Crystal  Symmetry  System  Functional  Result
Cd₂Os₂LaC  P4/mmm  -  LDA  c33 218.2 GPa; c44 78.88 GPa; Poisson's ratio (Voigt–Reuss–Hill average) 0.282; polycrystalline longitudinal elastic wave velocity vl 4.929 km s⁻¹; transverse wave speed cT in a polycrystalline solid 2.715 km s⁻¹; θD from the mean sound velocity 348.9 K
Ni₂Pt₂GeSi  P4mm  -  HSE  c33 376.0 GPa; c44 72.61 GPa; Poisson's ratio (Voigt–Reuss–Hill average) 0.352; polycrystalline longitudinal elastic wave velocity vl 4.931 km s⁻¹; transverse wave speed cT in a polycrystalline solid 2.357 km s⁻¹; θD from the mean sound velocity 335.7 K
Sn₂AlCo₂  P3̄m1  -  HSE  c33 262.9 GPa; c44 82.17 GPa; Poisson's ratio (Voigt–Reuss–Hill average) 0.288; polycrystalline longitudinal elastic wave velocity vl 5.469 km s⁻¹; transverse wave speed cT in a polycrystalline solid 2.983 km s⁻¹; θD from the mean sound velocity 397.0 K
Al₃Ir₃Si  R3̄m  in the unit cell of Co₃Al₃Si  GGA-PBEsol  c33 663.1 GPa; c44 140.1 GPa; Poisson's ratio (Voigt–Reuss–Hill average) 0.338; polycrystalline longitudinal elastic wave velocity vl 6.895 km s⁻¹; transverse wave speed cT in a polycrystalline solid 3.411 km s⁻¹; θD from the mean sound velocity 493.6 K
Zn₄Zr₃Si₂  P6̄2m  -  HSE  c33 179.1 GPa; c44 103.1 GPa; Poisson's ratio (Voigt–Reuss–Hill average) 0.332; polycrystalline longitudinal elastic wave velocity vl 5.299 km s⁻¹; transverse wave speed cT in a polycrystalline solid 2.656 km s⁻¹; θD from the mean sound velocity 347.6 K
SnCaS₂  P4/nmm  relaxed from P21/m  vdW-DF-cx  c33 135.2 GPa; c44 18.40 GPa; Poisson's ratio (Voigt–Reuss–Hill average) 0.260; polycrystalline longitudinal elastic wave velocity vl 5.136 km s⁻¹; transverse wave speed cT in a polycrystalline solid 2.924 km s⁻¹; θD from the mean sound velocity 335.8 K
HfCoIn5  P4/mmm  -  GGA-PBEsol  c33 148.4 GPa; c44 33.05 GPa; Poisson's ratio (Voigt–Reuss–Hill average) 0.318; polycrystalline longitudinal elastic wave velocity vl 3.893 km s⁻¹; transverse wave speed cT in a polycrystalline solid 2.012 km s⁻¹; θD from the mean sound velocity 245.8 K
La₃LuO  Pm3̄m  -  HSE  c33 80.80 GPa; c44 39.09 GPa; Poisson's ratio (Voigt–Reuss–Hill average) 0.265; polycrystalline longitudinal elastic wave velocity vl 3.610 km s⁻¹; transverse wave speed cT in a polycrystalline solid 2.042 km s⁻¹; θD from the mean sound velocity 223.3 K
CrTiN  P4/nmm  -  r²SCAN  c33 494.7 GPa; c44 140.7 GPa; Poisson's ratio (Voigt–Reuss–Hill average) 0.248; polycrystalline longitudinal elastic wave velocity vl 9.030 km s⁻¹; transverse wave speed cT in a polycrystalline solid 5.230 km s⁻¹; θD from the mean sound velocity 794.7 K
LuYSb  P4/nmm  -  GGA-PBEsol  c33 154.3 GPa; c44 36.02 GPa; Poisson's ratio (Voigt–Reuss–Hill average) 0.255; polycrystalline longitudinal elastic wave velocity vl 3.925 km s⁻¹; transverse wave speed cT in a polycrystalline solid 2.250 km s⁻¹; θD from the mean sound velocity 250.3 K
Hg₂SnSTe₂  P3m1  -  SG4  c33 43.63 GPa; c44 13.80 GPa; Poisson's ratio (Voigt–Reuss–Hill average) 0.344; polycrystalline longitudinal elastic wave velocity vl 2.636 km s⁻¹; transverse wave speed cT in a polycrystalline solid 1.286 km s⁻¹; θD from the mean sound velocity 136.6 K
AlMo₂Nb₃  P4/mmm  -  r²SCAN  c33 289.0 GPa; c44 61.18 GPa; Poisson's ratio (Voigt–Reuss–Hill average) 0.324; polycrystalline longitudinal elastic wave velocity vl 5.982 km s⁻¹; transverse wave speed cT in a polycrystalline solid 3.050 km s⁻¹; θD from the mean sound velocity 397.5 K
Co2Al2Si  P-3m1  -  GGA-PBEsol  c33 311.6 GPa; c44 113.9 GPa; Poisson's ratio (Voigt–Reuss–Hill average) 0.257; polycrystalline longitudinal elastic wave velocity vl 7.636 km s⁻¹; transverse wave speed cT in a polycrystalline solid 4.370 km s⁻¹; θD from the mean sound velocity 620.5 K
AlCd₂AuTe₄  I4̄2m  in the unit cell of AgCd₂AlTe₄  GGA-PBEsol  c33 58.54 GPa; c44 22.45 GPa; Poisson's ratio (Voigt–Reuss–Hill average) 0.340; polycrystalline longitudinal elastic wave velocity vl 3.321 km s⁻¹; transverse wave speed cT in a polycrystalline solid 1.634 km s⁻¹; θD from the mean sound velocity 172.0 K
AlGaCo  P4₂/mmc  -  r²SCAN  c33 340.0 GPa; c44 66.99 GPa; Poisson's ratio (Voigt–Reuss–Hill average) 0.256; polycrystalline longitudinal elastic wave velocity vl 6.399 km s⁻¹; transverse wave speed cT in a polycrystalline solid 3.667 km s⁻¹; θD from the mean sound velocity 497.0 K
CsKNaP  P-3m1  -  GGA-PBEsol  c33 6.49 GPa; c44 9.79 GPa; Poisson's ratio (Voigt–Reuss–Hill average) 0.214; polycrystalline longitudinal elastic wave velocity vl 2.681 km s⁻¹; transverse wave speed cT in a polycrystalline solid 1.618 km s⁻¹; θD from the mean sound velocity 164.6 K
Ir₆VTi  P6̄m2  -  GGA-PBEsol  c33 658.4 GPa; c44 161.2 GPa; Poisson's ratio (Voigt–Reuss–Hill average) 0.258; polycrystalline longitudinal elastic wave velocity vl 5.641 km s⁻¹; transverse wave speed cT in a polycrystalline solid 3.220 km s⁻¹; θD from the mean sound velocity 443.6 K
SiS₂  P4₂/nmc  in the unit cell of GeS₂  r²SCAN+D3(BJ)  c33 19.56 GPa; Poisson's ratio (Voigt–Reuss–Hill average) 0.176
InCu₄Mg₃  I4/mmm  -  GGA-PBEsol  c33 114.6 GPa; c44 74.99 GPa; Poisson's ratio (Voigt–Reuss–Hill average) 0.264; polycrystalline longitudinal elastic wave velocity vl 4.964 km s⁻¹; transverse wave speed cT in a polycrystalline solid 2.813 km s⁻¹; θD from the mean sound velocity 375.9 K
GaBiCl₆  R3̄  -  GGA-PBEsol  c33 56.47 GPa; c44 26.09 GPa; Poisson's ratio (Voigt–Reuss–Hill average) 0.237; polycrystalline longitudinal elastic wave velocity vl 3.488 km s⁻¹; transverse wave speed cT in a polycrystalline solid 2.048 km s⁻¹; θD from the mean sound velocity 232.7 K
Mg₂GeTe₄  I4̄2m  in the unit cell of Mg₂SiTe₄  r²SCAN  c33 28.60 GPa; c44 17.08 GPa; Poisson's ratio (Voigt–Reuss–Hill average) 0.331; polycrystalline longitudinal elastic wave velocity vl 2.996 km s⁻¹; transverse wave speed cT in a polycrystalline solid 1.504 km s⁻¹; θD from the mean sound velocity 154.1 K
TaPt6Ga  P4/mmm  -  GGA-PBEsol  c33 358.9 GPa; c44 112.2 GPa; Poisson's ratio (Voigt–Reuss–Hill average) 0.331; polycrystalline longitudinal elastic wave velocity vl 4.496 km s⁻¹; transverse wave speed cT in a polycrystalline solid 2.259 km s⁻¹; θD from the mean sound velocity 305.0 K
Pt₃MnY₂Si₄  P4̄m2  -  GGA-PBEsol  c33 243.6 GPa; c44 71.61 GPa; Poisson's ratio (Voigt–Reuss–Hill average) 0.324; polycrystalline longitudinal elastic wave velocity vl 5.242 km s⁻¹; transverse wave speed cT in a polycrystalline solid 2.674 km s⁻¹; θD from the mean sound velocity 351.1 K
AuCs₅O₂S  P4/mmm  -  GGA-PBEsol  c33 56.17 GPa; c44 4.66 GPa; median energy of optical excitations 6.062 eV; Poisson's ratio (Voigt–Reuss–Hill average) 0.342; polycrystalline longitudinal elastic wave velocity vl 2.640 km s⁻¹; transverse wave speed cT in a polycrystalline solid 1.295 km s⁻¹
Ba₂AsBr  R3̄m  -  r²SCAN  c33 36.16 GPa; c44 17.27 GPa; Poisson's ratio (Voigt–Reuss–Hill average) 0.257; polycrystalline longitudinal elastic wave velocity vl 3.249 km s⁻¹; transverse wave speed cT in a polycrystalline solid 1.859 km s⁻¹; θD from the mean sound velocity 181.4 K
AlHf₂C MAX phase  -  -  r²SCAN  c33 276.4 GPa; c44 112.0 GPa; Poisson's ratio (Voigt–Reuss–Hill average) 0.185; polycrystalline longitudinal elastic wave velocity vl 5.475 km s⁻¹; transverse wave speed cT in a polycrystalline solid 3.402 km s⁻¹; θD from the mean sound velocity 438.1 K
Mo₃NbTa₂  R3̄m  -  HSE  c33 365.2 GPa; c44 74.82 GPa; Poisson's ratio (Voigt–Reuss–Hill average) 0.342; polycrystalline longitudinal elastic wave velocity vl 5.448 km s⁻¹; transverse wave speed cT in a polycrystalline solid 2.673 km s⁻¹; θD from the mean sound velocity 346.3 K
ZnHgS₂  P6₃mc  -  r²SCAN  c33 126.2 GPa; c44 20.37 GPa; Poisson's ratio (Voigt–Reuss–Hill average) 0.345; polycrystalline longitudinal elastic wave velocity vl 3.978 km s⁻¹; transverse wave speed cT in a polycrystalline solid 1.934 km s⁻¹; θD from the mean sound velocity 228.7 K
Zn₄CsP₂As  P4/mmm  -  LDA  c33 69.02 GPa; c44 31.34 GPa; Poisson's ratio (Voigt–Reuss–Hill average) 0.236; polycrystalline longitudinal elastic wave velocity vl 4.148 km s⁻¹; transverse wave speed cT in a polycrystalline solid 2.438 km s⁻¹; θD from the mean sound velocity 294.4 K
Al₆FeGe₂  P6̄2m  -  HSE  c33 154.8 GPa; c44 43.97 GPa; Poisson's ratio (Voigt–Reuss–Hill average) 0.263; polycrystalline longitudinal elastic wave velocity vl 6.232 km s⁻¹; transverse wave speed cT in a polycrystalline solid 3.533 km s⁻¹; θD from the mean sound velocity 466.3 K
PtSe2  R-3m  -  r²SCAN+D3(BJ)  c33 38.35 GPa; c44 8.39 GPa; Poisson's ratio (Voigt–Reuss–Hill average) 0.284
CdB₂C₈N₈  P3̄m1  -  rev-vdW-DF2  c33 27.88 GPa; c44 5.62 GPa; Poisson's ratio (Voigt–Reuss–Hill average) 0.333